Simulation summary

H absorbed interstitially beneath the Al-terminated (110) surface of γ-phase TiAl (indices of the four-atom cell, the most weakly bound atom of an adsorbed layer of 10.2 H atoms/nm² (7 per cell), with the others left on the surface, most stable site 2.15 to 5 Å deep) was studied in rev-vdW-DF2 (remark: this method missed its lab check on pure metals), where its energy relative to the adsorbed state H* equals 0.17 eV. Within RPBE on rescaled rev-vdW-DF2 geometries, interstitial H in the subsurface of ferromagnetic Ni(111) (the most weakly bound atom of an adsorbed layer of 14.7 H atoms/nm² (7 per cell), with the others left on the surface, most stable site up to 2.15 Å deep) (remark: the same calculation in rev-vdW-DF2 missed its lab check on pure metals) is found to have an energy relative to the adsorbed state H* of 0.47 eV.